DFT results

When Si in place of one Ti atom 2.2 Å below the TiN(100) surface is calculated with BEEF-vdW on rescaled rev-vdW-DF2 geometries (remark: the same calculation in rev-vdW-DF2 missed its lab check on pure metals; run without spin, though it may be magnetic; reference state: run without spin, though it may be magnetic), the segregation energy relative to the equivalent site 4.2 Å below the surface (negative if this site is favored) is 0.12 eV. When the $\mathrm{P_{Si}}$–$\mathrm{Sc_{Si}}$ complex in 4H-carborundum (P6$_{3}$mc) (4H polytype, charge 0, on the Si site with 4 C at 1.88 to 1.89 Å, atom: P with 4 C at 1.75 to 1.83 Å, part of the defect) is calculated with HSE06 ΔSCF on r²SCAN geometries (remark: such values missed their lab check, which had only other elements), the ΔE$_{B}$(P 2p) relative to P_Si (q = +1) is -0.52 eV. We ran r²SCAN+rVV10 on bare Ag(111) following sulfur adsorption, 13.9 × 10¹⁴ cm⁻² S added (0.86 nm² surface cell) (remark: a rebuilt layer, which a real surface needn't reach; this method missed its lab check on level shifts) and found that its work function is 5.38 eV and its work function shift with respect to the unmodified surface is 0.87 eV. We ran PBEsol on rescaled r²SCAN geometries on the Si-Cl pair (Si on Mo's site and Cl on Mo's site) in Mo (Im-3m) (108-site supercell) (remark: the same calculation in r2SCAN missed its lab check on indium's pairs in Cu and Ag; may not be converged with the k-mesh) and found that its E$_{b}$ of the most stable configuration found (E$_{b}$ > 0 for attraction) is 0.046 eV. We ran harmonic transition-state theory on r²SCAN+rVV10//rev-vdW-DF2 on H$_{2}$O(ad) → OH(ad) + H(ad) on Cp/Rh(211) (Cp precoverage 1.7 × 10¹⁴ cm⁻²) (surface cell area 1.78 nm²) (remark: the same calculation in rev-vdW-DF2 missed its lab check on clean surfaces' barriers; the search may have missed a lower arrangement of the layer; any barrier to entering the layer is left out; the slab's lower magnetic state isn't used) and found that its log10 of the reactive sticking coefficient at 300 °C, neglecting site blocking by the layer is -1.6. When O-deficient orthorhombic Pca2_1 ZrO$_{2}$ with uncompensated vacancies on 3.12% of the O sites (Zr$_{32}$O$_{62}$ cell, energetically most favorable orientation of this phase when held to the polar phase's (111) plane at +2% equibiaxial strain) is calculated with DFT-PBEsol (remark: not checked against measurements), the energy referenced to the polar Pca21 film is 0.0 meV per formula unit. When a Ti atom (bonded to 4 F, and to 2 O of the surface) of intact adsorbed TiF4 on α-quartz SiO$_{2}$(0001) with a geminal silanol density of 9.7 nm⁻² (coverage = 0.70/nm2) is calculated with PBEsol ΔSCF on r²SCAN+rVV10 geometries (remark: not checked against measurements; less sure, as electrons probably drifted into a level that the hole pulls down; less sure for a transition metal in a compound), the XPS chemical shift of Ti 2p3/2 vs. Ti bonded to 4 F in TiF$_{4}$(g) is -2.21 eV. When the band of the antisymmetric Si-N stretch of N bonded to Hf and three Si (the lower in wavenumber of 2 such; one mode per cell) at the reacting site after the step N-H* + HfCl4 → N-HfCl3* + HCl on amorphous Si$_{3}$N$_{4}$ surface terminated with 4.3 NH$_{2}$ and 4.3 NH groups per nm² (cell area 1.2 nm²) is calculated with DFT-PBEsol (remark: not checked against measurements; one small patch, and a learned potential made the glass; the product may have lower forms; rough, from few k-points), the I$_{IR}$ per cell (in-plane, x + y) is 760 km/mol. When a primary Mo recoil in moly disulfide (2H polytype (6 S neighbours), 150-atom box at 0 K on the r2SCAN+rVV10 lattice, knock-on velocity parallel to [0.69 0.31 -1 -0.51], 31° from head-on at a bonded neighbour, clearing the S atom 2.1 Å ahead by 1.2 Å, single 22.6 eV knock-on run) is calculated with HSE06 on r²SCAN geometries (remark: not checked against measurements), the max. PE over trajectory frames (perfect lattice taken as zero) is 18.36 eV. We ran DD-PBE0 on r²SCAN+rVV10 geometries on anatase TiO2 with 2 Y for Ti and 1 W for Ti in 16 formula units (lowest arrangement found, stress-free, space group P1) (remark: not checked against measurements) and found that its calculated bandgap is 3.66 eV. When the etch step F2(g) → F (on a further Si and a further Si) + F (on the site's neighbour Si), with the surface's Si-Si parted (the first reaction of F2 near the Si-Si dimer bond of (*Si)2(*SiH)SiH; biaxially strained by -2%) on H-terminated Si(100)-(2×1) (one H per dimer atom) (1.14 nm² surface cell) is calculated with r²SCAN+rVV10, the zero-point term in the energy of reaction, referenced to the separated reactants is 0.05 eV. When the $\mathrm{Os_{Ru}}$ defect in RuTi (Pm$\bar{3}$m) (element-rich limits at μ$_{i}$ = μ$_{i}$(pure element) or where a vacancy formation energy reaches zero, other compounds neglected) is calculated with DFT-r2SCAN (remark: not checked against measurements), the solution energy of Os under Ru-rich conditions, relative to bulk Os is 0.06 eV and the solution energy of Os under Ti-rich conditions, relative to bulk Os is -1.64 eV. When an S vacancy plus F close to the interface between amorphous Al$_{2}$O$_{3}$ and a MoS$_{2}$ monolayer (1.5 Å from interface 1 in monolayer MoS$_{2}$) is calculated with HISS (remark: one site in one model; the same calculation in HSE06 missed its lab check), the (+1/0) charge transition level above the VBM of monolayer MoS$_{2}$ is 1.10 eV and the (0/-1) charge transition level above the VBM of monolayer MoS$_{2}$ is 2.08 eV. When the cluster-model (Si10, H-capped, (111)-like) corner SiF-Si bond under oxidation by ClO⁻ in aqueous solution (stepwise oxidation mechanism, 3 additional explicit waters, etchant concentration 1 mol/L) is calculated with B3LYP-D4/C-PCM (remark: this method missed its lab check; the vibrations don't confirm a saddle; only the oxidant's O transfer was searched, and its Cl transfer may be much faster), the free energy rise between the two structures that determine the ωB97M-V barrier (25 °C) is 48.2 kJ/mol. We ran LDA on r²SCAN+rVV10 geometries on a freestanding (211)-oriented antipolar Pbca ZrO$_{2}$ thin film with a thickness of 5 cation layers (indexed in a 10.1 × 5.3 × 5.1 Å basis, double-sided replacement of oxygen with NH, 4 per side per 91 Å² cell) (remark: not checked against measurements; sensitive to the arrangement of H) and found that its magnitude of the vacuum-level offset between the two faces is 0.00 eV. When the reaction Si-O + NH3 → Si-NH2 + H-O of one molecule with one Si-O bond in amorphous Si$_{44}$O$_{66}$ cell representing SiOₓ at x = 1.5 (reactant complex, one 1.63 Å Si–O bond chosen for a low-energy product, attacked Si bonded to 4 O, leaving O bonded to 2 Si at 153° to the reacting bond) is calculated with r²SCAN+rVV10 (remark: the glass is a bond-switching model), the q$_{Bader}$(attacked Si) is 3.27 e, the Bader charge of the leaving oxygen is -1.64 e, the Bader effective charge of the N atom originating from the molecule is -1.20 e and the QTAIM charge of the transferred H atom is 0.41 e. When one Ar atom in LaAlO$_{3}$ (amorphous) (min.-energy site, 1 cell, d(center–nearest atom) = 2.21 Å in pristine glass, min. contact d(Ar···O) = 2.76 Å) is calculated with r²SCAN+rVV10 (remark: not checked against measurements; a learned potential made the glass; bonds of the glass change), the energy of solution from the gas phase (negative if energetically favourable) is 1.11 eV and the solution-energy zero-point correction ΔE$_{ZPE}$ is 0.03 eV. When S on O's site next to Ta on Hf's site in monoclinic HfO2 (P21/c) (charge -1, spin 1, on the O site with 3 Hf at a mean 2.08 Å, about C1 symmetry, nucleus: Ta with 6 O at 2.14 to 2.24 Å and 1 S at 2.33 Å, part of the defect and with the most spin) is calculated with PBEsol on HSE06 geometries (remark: transition-metal guests' couplings missed their lab check; the orbital term is left out, and may be large; the isotropic part lacks core polarization), the dipolar hyperfine coupling constant of ¹⁸¹Ta (T in A∥ = a$_{iso}$ + 2T) is 18.2 MHz. We ran DFT-r2SCAN on an O atom (bonded to 2 Ga and 1 Zn at 1.84 to 1.99 Å) (the higher in coupling of 2 such) in a-GaZnO (Ga:Zn = 1:1) (quenched sample no. 6, free of defects) (remark: such values missed their lab check; a learned potential made the glass) and found that its ¹⁷O quadrupolar coupling constant C_Q is 5.25 MHz and its EFG asymmetry parameter η is 0.47. When the $\mathrm{Co_{Ge}}$ defect in argutite (germanium(IV) oxide) (N↑ − N↓ equivalent to 0 μB at q = -1 and 1 μB at q = -2, higher-lying local minimum at q = -2) is calculated with DFT-r2SCAN (remark: a lower electronic state was found; one charge would lose its carrier to a band; from an extrapolated curve; such values missed their lab check), the Franck–Condon energy E$_{FC}$ in final charge state -2, from the ground-state geometry of initial charge state -1 is 0.90 eV and the electron–phonon coupling strength (Huang–Rhys factor) in charge state -2, from the geometry of charge state -1 is 13. We ran r²SCAN on PBEsol geometries on amorphous Ru$_{36}$W$_{54}$N$_{10}$ (a-Ru$_{36}$W$_{54}$N$_{10}$) (generated by melt quenching) (remark: a learned potential made the glass) and found that its D(E$_{F}$) is 0.68 states/(eV atom). When the gas-phase dissociative ionization e⁻ + SbMe2(tBu) → SbMe(tBu) + CH3⁺ + 2 e⁻ is calculated with r²SCAN-D4//ωB97X-D3(BJ) (remark: not checked against measurements), the thermodynamic energy threshold E$_{thr}$ at 0 K is 12.45 eV. We ran PBEsol + transition-state theory with r²SCAN vibrations on the $\mathrm{Al_{i}}$ defect in Al$_{2}$Ca (Fd$\bar{3}$m) (remark: the same calculation in r2SCAN missed its lab check on diffusion in compounds; the barrier is too low for transition-state theory) and found that its lg D of the migrating defect, D in cm² s⁻¹, 300 °C is -5.4. When SiHCl$_{3}$* → SiCl$_{3}$* + H* on Si-terminated NbSi$_{2}$(10$\bar{1}$2) with 13.7 Si/nm² preadsorbed (surface cell area 1.53 nm²) is calculated with harmonic transition-state theory on RPBE//rev-vdW-DF2 (remark: the layer has a lower arrangement that the search missed; the surface itself rearranges; may be too fast, as any rise to the separated fragments isn't counted; the reactant is unbound in this method, so this means little), the 200 °C forward rate constant, log10(k/s⁻¹) is 5.2, the 300 °C forward rate constant, log10(k/s⁻¹) is 6.4 and the 400 °C forward rate constant, log10(k/s⁻¹) is 7.2.